{"formula": "monoclinic O13V6", "sg": "C2/m, monoclinic", "measured": "density 3.9 g/cm³ (monoclinic)", "xc": "HSE06", "ρ [g cm⁻³]": 3.95, "decomposition energy (negative if stable) [meV/atom]": 27}
{"formula": "triclinic Na8O14Ti5", "sg": "P-1, triclinic", "xc": "r²SCAN+U", "ρ [g cm⁻³]": 3.41, "decomposition energy (negative if stable) [meV/atom]": -7}
{"formula": "HoBr3", "sg": "C2/m", "measured": "HoBr3 (FeCl3 type, R-3): density 4.86 g/cm³", "xc": "r²SCAN+rVV10", "ρ [g cm⁻³]": 4.97}
{"formula": "trigonal Ge2O6Zr", "sg": "P-31m, trigonal", "xc": "r2SCAN", "ρ [g cm⁻³]": 5.87, "decomposition energy (negative if stable) [meV/atom]": 35, "cohesive energy per atom [eV atom⁻¹]": 5.83}
{"formula": "monoclinic Ni2PbSi", "sg": "P2_1/c, monoclinic", "case": "no spin", "xc": "r2SCAN", "ρ [g cm⁻³]": 9.66, "cohesive energy per atom [eV atom⁻¹]": 4.36, "density of states at the Fermi energy [per eV per atom]": 0.459}
{"formula": "PbPr2Si2Se8", "sg": "Cc", "measured": "PbPr2Si2Se8 (trigonal, R-3c): density 5.603 g/cm³ (X-ray density)", "xc": "r2SCAN", "ρ [g cm⁻³]": 5.42, "decomposition energy (negative if stable) [meV/atom]": -17}
{"formula": "hexagonal O7P2Si", "sg": "P6_3/m, hexagonal", "measured": "O7P2Si (AIII, monoclinic, P21/c): density 3.046 g/cm³ (single crystal, X-ray density, X-ray diffraction)", "xc": "r²SCAN+rVV10", "ρ [g cm⁻³]": 2.93, "decomposition energy (negative if stable) [meV/atom]": 12, "cohesive energy per atom [eV atom⁻¹]": 5.73}
{"formula": "Rb2KMg3H9", "sg": "R-3m", "xc": "r2SCAN", "ρ [g cm⁻³]": 2.19, "decomposition energy (negative if stable) [meV/atom]": 14, "cohesive energy per atom [eV atom⁻¹]": 2.23}
{"formula": "SrThIr4", "sg": "F-43m", "xc": "r2SCAN", "ρ [g cm⁻³]": 16.00, "decomposition energy (negative if stable) [meV/atom]": -15, "cohesive energy per atom [eV atom⁻¹]": 6.69, "density of states at the Fermi energy [per eV per atom]": 0.45}
{"formula": "ScIn3", "sg": "I4/mmm", "xc": "r2SCAN", "ρ [g cm⁻³]": 7.04, "cohesive energy per atom [eV atom⁻¹]": 3.17, "density of states at the Fermi energy [per eV per atom]": 0.525}
{"formula": "cubic O6Sr2TiZr", "sg": "Fm-3m, cubic", "xc": "r2SCAN", "ρ [g cm⁻³]": 5.23, "cohesive energy per atom [eV atom⁻¹]": 6.60}
{"formula": "orthorhombic F6PbZr", "sg": "Cmme, orthorhombic", "measured": "density 5.9 g/cm³", "xc": "r2SCAN", "ρ [g cm⁻³]": 6.07, "decomposition energy (negative if stable) [meV/atom]": -10, "cohesive energy per atom [eV atom⁻¹]": 5.25}